First-principles data

derived from AMSET without the carriers' screening of phonons (r2SCAN's bands fitted to HSE06's, with spin-orbit coupling), and from the phonons' Boltzmann equation (r2SCAN) gives Ag2 Ga1 In1 Te4 (I$\bar{4}$) (temperature: 300) a figure of merit zT at 600 K and optimal hole doping, with κ$_{l}$ scaled from its 300 K value of 0.82.